Computed values

We ran HSE06-D3(BJ) on the band of the rock of CH3 bonded to Si (mixed with the antisymmetric Si-C stretch of CH3 bonded to Si; the 2nd highest in wavenumber of 3 such; 2 modes per cell) at the reacting site before the step O-SiMe3* + SiCl4 → O-SiCl3* + SiMe3Cl (earlier: SiMe3(NMe2) binds at O-H and loses NMe2 as HNMe2) on α-cristobalite SiO2(101) slab bearing 4.9 single silanols (≡Si-OH) per square nanometer of surface (1.6 nm² supercell) (remark: such values missed their lab check in r2SCAN+rVV10) and found that its intensity-weighted average harmonic wavenumber is 769 cm^-1.

We ran rev-vdW-DF2 on the band of the symmetric N-C stretch of CH3 bonded to N (one mode per cell) at the reacting site after the step SiMe3(NMe2) → SiMe3* + NMe2* on clean (-111) facet of m-HfO2 (1.3 nm² supercell) (remark: such values missed their lab check in r2SCAN+rVV10; the product may have lower forms) and found that its harmonic wavenumber is 857 cm^-1.